AuAg<sub>15</sub>In<sub>4</sub> (space group P4/mmm), Si replacing In (Si<sub>In</sub>) (site 2 of 2), substitution level 1/8 | PBEsol (remark: doubtful) | substitution energy: 0.86 eV
BaMn<sub>2</sub>Bi<sub>2</sub> (space group I4/mmm), Se replacing Bi (Se<sub>Bi</sub>), substitution level 1/10 | r²SCAN (remark: not the ground state) | substitution energy: -1.27 eV
gamma-TiAl (space group P4/mmm), Mn replacing Al (Mn<sub>Al</sub>), substitution level 1/16 | BLYP (remark: doubtful: it includes the strain energy of another functional's geometry) | substitution energy: 0.60 eV
Ca2Pt2Ga (space group P-1), Al substituting for Ga, 1 in 6 | r²SCAN+SOC (remark: doubtful: it includes the strain energy of another functional's geometry) | substitution energy: -0.20 eV
La2ZnN2 (space group I4/mmm), Ga substituting for Zn, 1 in 5 | PET-OMAD-S (machine-learned potential) | substitution energy: -0.61 eV
YTi<sub>2</sub>Co<sub>3</sub> (space group P4/mmm), vanadium replacing Ti, substitution level 1/8 | r²SCAN (remark: doubtful: the cells may be in different spin or electronic states, so their differences needn't come from the stated change) | substitution energy: -1.54 eV
Sr<sub>2</sub>CoTeO<sub>6</sub> (space group P2<sub>1</sub>/c), Cr replacing Co (Cr<sub>Co</sub>), substitution level 1/4 | PBEsol | substitution energy: -2.21 eV
SnGe3SeTe3 (space group Pm), Ag substituting for Sn, 1 in 4 | PET-OMat-S (machine-learned potential) | substitution energy: 0.40 eV
MgMoN<sub>2</sub> (space group P6<sub>3</sub>/mmc), Cd replacing Mg (Cd<sub>Mg</sub>), substitution level 1/8 | SG4 | substitution energy: 4.17 eV
Ru<sub>5</sub>Pt<sub>4</sub> (space group I4/mmm), Au replacing Pt (Au<sub>Pt</sub>), substitution level 1/12 | r²SCAN+rVV10 (remark: doubtful: it includes the strain energy of another functional's geometry) | substitution energy: 1.02 eV
Ca2NiTe4O10Cl2 (space group P-1), Bi substituting for Te (4-fold site), 1 in 8 | TM (remark: doubtful: it includes the strain energy of another functional's geometry) | substitution energy: 0.41 eV
YPtAg<sub>2</sub> (space group I4/mmm), Mg replacing Ag (Mg<sub>Ag</sub>), substitution level 1/18 | r²SCAN+SOC (remark: doubtful: it includes the strain energy of another functional's geometry) | substitution energy: -0.18 eV
Pt<sub>3</sub>Al (space group Pm-3m), Rh replacing Al (Rh<sub>Al</sub>), substitution level 1/8 | r²SCAN | substitution energy: 3.53 eV
MgPt<sub>8</sub> (space group I4/mmm), Ni replacing Pt (Ni<sub>Pt</sub>) (next to 1 Mg and 11 Pt), substitution level 1/24 | PBEsol | substitution energy: 0.23 eV
Pd<sub>2</sub>NiSn<sub>4</sub> (space group R-3m), Ga replacing Sn (Ga<sub>Sn</sub>) (7-fold site), substitution level 1/16 | MS-PBEl (remark: doubtful: it includes the strain energy of another functional's geometry) | substitution energy: -0.19 eV
TiS<sub>3</sub> (space group P2<sub>1</sub>/m), La replacing Ti (La<sub>Ti</sub>), substitution level 1/8 | vdW-DF2 (remark: doubtful: it includes the strain energy of another functional's geometry) | substitution energy: -0.79 eV